S/Ru(10-10) with 17.4 S atoms nm⁻² adsorbed on the originally clean surface, 0.92 nm² cell
functional: r2SCAN+rVV10
remark: a rebuilt layer, which a real surface needn't reach; r2SCAN+rVV10's magnetism here may be an artefact
mean Bader charge before the modification (surface Ru bonded to 1 S of the added atoms): 0.03 e
mean Bader charge after the modification (surface Ru bonded to 1 S of the added atoms): 0.08 e
mean length of the intact back bonds to Ru before the modification (surface Ru bonded to 1 S of the added atoms): 2.663 Å
mean length of the intact back bonds to Ru after the modification (surface Ru bonded to 1 S of the added atoms): 2.668 Å

loss of one H atom from adsorbed Ir(CH2CHCHCH2) to the Ir(100) surface, leaving Ir(CH2CHCHCH)* and H*
functional: harmonic transition-state theory on rev-vdW-DF2
remark: this method missed its lab check on barriers
log10 of the forward rate constant in s⁻¹ (200 °C): 9.5
log10 of the forward rate constant in s⁻¹ (300 °C): 10.1
log10 of the forward rate constant in s⁻¹ (400 °C): 10.5
log10 of the backward rate constant in s⁻¹ (300 °C, per site at unit coverages): 7.8

α-cristobalite SiO2(101) with 4.9 single silanols per nm², band of the symmetric N-C stretch of CH3 bonded to N (2 modes per cell) at the reacting site before the step O-Hf(C5H5)(NMe2)2* → O-HfH(C5H5)(NMe2)* + MeN=CH2 (earlier: HfCp(NMe2)3 binds at O-H and loses NMe2 as HNMe2), 1.6 nm² cell
functional: rev-vdW-DF2
remark: not checked against measurements
infrared intensity (per cell, field normal to the surface): 21 km/mol

indium(III) phosphide (F-43m, No. 216), P-site Ga in the core of the 30° P-core Shockley partial, Burgers vector 1/6⟨112⟩, line along ⟨110⟩, glide plane (111), core structure: glide set, with its core atoms paired along the line, one defect per 16.7 Å of line
functional: r²SCAN
distance from Ga to its nearest atom (in the bulk, charge 0): 2.62 Å
Löwdin charge of Ga (in the bulk, charge 0): -0.33 e
Hirshfeld moment of Ga (in the bulk, charge 0): 0.50 μB
relaxation volume (in the bulk, charge 0): 8.8 Å³

4H-silicon carbide (P6_3mc, No. 186), defect pair of aluminum on the silicon site and boron on the carbon site, 4H polytype, charge 0, on the C site with 4 Si at 1.89 Å and the Si site with 4 C at 1.89 to 1.90 Å, atom: Al with 3 C at 1.94 Å and 1 B at 2.30 Å, part of the defect
functional: HSE06 ΔSCF on r2SCAN geometries
remark: such values missed their lab check, which had only other elements
core-level Al 2p binding-energy shift (relative to Al on Si's site at charge -1): 1.23 eV

AlN(0001) with 3/4 ML of F (1 ML = one per top-layer Al atom), surface Al atom (bonded to 3 N and F; 1.8 Å below the adsorbate-free surface's top heavy atom; one of 2 alike) beside intact adsorbed MeOH, coverage 1.00 per nm²
functional: PBEsol ΔSCF on r2SCAN+rVV10 geometries
remark: its lab check passed, but had no case like this; the slab has an unscreened polarization field; the slab's own field lowers the top's lines by roughly 0.55 eV against the substrate's; a bond of the surface opens
core-level Al 2p3/2 binding-energy shift (relative to the substrate's own line): 0.96 eV

adsorbed SiH3N(CH3)2 on dmap-precovered (1.9 nm⁻²) Ni/Si-terminated NiSi(111), 1.54 nm² cell, dmap: 1-dimethylamino-2-propoxide
functional: rev-vdW-DF2
remark: this method missed its lab check on clean surfaces; an adsorbed state may be short-lived; it may split as it lands; the layer has a lower arrangement that the search missed; the clean surface's cell may differ in width; it binds differently on the clean surface
change in adsorption energy from the clean surface (positive if weaker): 0.21 eV

hydroxylated monoclinic ZrO2(-111) slab carrying 4.5 bridging OH groups per square nanometer, band of the bend of OH bonded to two Zr (the lower in wavenumber of 2 such; one mode per cell) at the reacting site before the step O-HfCl3* + H2O → O-HfCl2(OH)* + HCl (earlier: HfCl4 binds at O-H and loses Cl as HCl), 1.3 nm² cell
functional: rev-vdW-DF2
remark: such values missed their lab check in r2SCAN+rVV10
harmonic wavenumber: 709 cm-1

monoclinic HfO2(-111) hydroxylated to 2.3 bridged and 2.3 terminal OH groups/nm², C atom (in C5H6HfO; bonded to H, 2 C and Hf; one of 5 alike) of the adsorbed product of the step (O)2Hf(C5H5)(NMe2)* + H2O → (O)2Hf(C5H5)(OH)* + HNMe2 (earlier: HfCp(NMe2)3 binds at O-H and loses NMe2 as HNMe2, then the grafted group loses NMe2 as HNMe2 to another O-H), coverage 0.76 per nm²
functional: r2SCAN ΔSCF on r2SCAN+rVV10 geometries
remark: not checked against measurements; the product may have lower forms
core-level C 1s binding-energy shift (relative to C bonded to H, 2 C and Hf in gaseous HfCp(NMe2)3): -0.19 eV

bare rutile TiO2(110), ordered monolayer of the carboxylic acid C7H6O2 (R-COOH → RCOO* + H*, R = phenyl, H* on a surface anion), 2.61 molecules per nm², 1 per cell
functional: r2SCAN+rVV10 on rev-vdW-DF2 geometries
remark: not checked against measurements; sensitive to the slab's thickness
reaction energy per molecule (from the uncoated surface and the gas, negative if favourable): -2.20 eV

hafnium monocarbide (Fm-3m, No. 225), rhenium on the hafnium site
functional: r²SCAN
Bader charge of Re: 1.32 e
magnetic moment of Re: 0 μB
relaxation volume: -7.0 Å³
shortest Re-C distance: 2.24 Å

amorphous indium-zinc oxide (5:1 In:Zn), In atom (with a share of the trapped electrons; neighbours O at 2.13, 2.18, 2.29 and 2.38 Å; nearest metal In at 2.83 Å; 3.25 Å from the defect) at interstitial H (charge -1; as a hydroxyl; nearest metals In at 2.4 Å, Zn at 2.5 Å, In at 2.7 Å, In at 2.9 Å and In at 2.9 Å)
functional: HSE06 on r2SCAN geometries
remark: such values missed their lab check, which had only other elements; a learned potential made the glass; it may ionize in a larger cell; metals trap two of the electrons, and in HSE06 such forms are almost never as stable as charge +1
quadrupole coupling C_Q of ¹¹⁵In: -321 MHz
field-gradient asymmetry η: 0.83